{"compound": "Sr2SbSnP", "space_group": "P-1, No. 2", "system": "Cd-for-Sb substitution, 1-in-6 replacement", "method": "RS-DDH", "remark": "doubtful: the result may have an error that comes from the set-up or the analysis", "highest spin magnetic moment among all atomic sites [μB]": 0.072}
{"compound": "NiBa2N2", "space_group": "I4/mmm, No. 139", "system": "(001) surface plane, film thickness 18.9 Å", "method": "HSE06", "highest spin magnetic moment among all atomic sites [μB]": 1.269}
{"compound": "FeAlF6", "space_group": "P-31c", "method": "r2SCAN+rVV10", "highest spin magnetic moment among all atomic sites [μB]": 4.207}
{"compound": "CoSb2O3Br2", "space_group": "P-1, No. 2", "system": "atomically thin sheet, 1 monolayer", "method": "vdW-DF2", "remark": "not the ground state", "highest spin magnetic moment among all atomic sites [μB]": 2.493}
{"compound": "orthorhombic copper germanate", "system": "Au-for-Ge substitution, 1-in-6 replacement", "method": "HSE06", "remark": "not the ground state; doubtful", "highest spin magnetic moment among all atomic sites [μB]": 0.749}
{"compound": "MoTiSTe3", "space_group": "P3m1, No. 156", "system": "neutral S antisite on the Mo site, simulation box of 54 atoms", "method": "rVV10", "highest spin magnetic moment among all atomic sites [μB]": 0.109}
{"compound": "Mg2MnI6", "space_group": "P-31m", "method": "HISS", "highest spin magnetic moment among all atomic sites [μB]": 4.733}
{"compound": "MoV2HfO6", "space_group": "R3, No. 146", "method": "PBEsol", "highest spin magnetic moment among all atomic sites [μB]": 1.701}